Task: estimate the Stillinger-Weber (force field) result for ordered ZnSe0.5Te0.5 (P2, no. 3) (remark: doubtful: it relaxed to a cell whose proportions differ from the given one's by over 8%).
Answer: lowest optical-branch frequency at the BZ center (negative for an imaginary mode) 46.07 1/cm

Q: What does PET-OMat-S (machine-learned potential) give for Mn6InSn (P-6m2) (remark: not the ground state)?
A: The lowest optical-branch frequency at the BZ center (negative for an imaginary mode) is 98.91 1/cm.

Q: What does Stillinger-Weber (force field) give for a nanosheet of MoSe2?
A: The lowest optical-branch frequency at the BZ center (negative for an imaginary mode) is 166.6 1/cm.

Q: What does GFN1-xTB (tight binding) give for In2AlP3 (I-4m2, no. 119)?
A: The lowest optical-branch frequency at the BZ center (negative for an imaginary mode) is 56.08 1/cm.

Q: What does DFT (PBE) give for ordered Cd0.5Zn0.5O (P3m1, no. 156) (+2.25% biaxial strain in the (0001) plane)?
A: The lowest optical-branch frequency at the BZ center (negative for an imaginary mode) is 71.68 1/cm.

Q: What does AM05 give for SrPbO3 (Pm-3m, no. 221)?
A: The lowest optical-branch frequency at the BZ center (negative for an imaginary mode) is -120.8 1/cm.

Q: What does PW91 give for L12 Pt3Fe (Pm-3m) (remark: not the ground state)?
A: The lowest optical-branch frequency at the BZ center (negative for an imaginary mode) is 78.08 1/cm.

Task: estimate the DFT-LDA result for CdHg3Se4 (P-43m).
Answer: lowest optical-branch frequency at the BZ center (negative for an imaginary mode) 17.96 1/cm

Q: What does MACE-MPA-0 (machine-learned potential) give for Be3HgO4 (I-42m)?
A: The lowest optical-branch frequency at the BZ center (negative for an imaginary mode) is 140.9 1/cm.

Q: What does PET-OMat-S (machine-learned potential) give for damiaoite (PtIn2) (+2% biaxial strain in the (001) plane)?
A: The lowest optical-branch frequency at the BZ center (negative for an imaginary mode) is 116.2 1/cm.

Task: estimate the MACE-MPA-0 (machine-learned potential) result for ZnFeCr4S8 (F-43m, no. 216) (remark: not the ground state).
Answer: lowest optical-branch frequency at the BZ center (negative for an imaginary mode) 101.3 1/cm

Task: estimate the DFT (PBE) result for B4 ZnO (-2% uniaxial strain along [11-20]).
Answer: lowest optical-branch frequency at the BZ center (negative for an imaginary mode) 91.77 1/cm

Q: What does MACE-MPA-0 (machine-learned potential) give for rock salt InN (Fm-3m, no. 225) (+0.8% biaxial strain in the (001) plane)?
A: The lowest optical-branch frequency at the BZ center (negative for an imaginary mode) is 174.4 1/cm.

Task: estimate the DFT (PBE) result for L12 ScPd3.
Answer: lowest optical-branch frequency at the BZ center (negative for an imaginary mode) 128.6 1/cm

Task: estimate the DFT (r2SCAN) result for xenotime YPO4 (I41/amd).
Answer: lowest optical-branch frequency at the BZ center (negative for an imaginary mode) 116.4 1/cm

Q: What does DFT (PBEsol) give for PbGeC2 (P-4m2, no. 115) (on the lattice of PbSiC2)?
A: The lowest optical-branch frequency at the BZ center (negative for an imaginary mode) is 133.7 1/cm.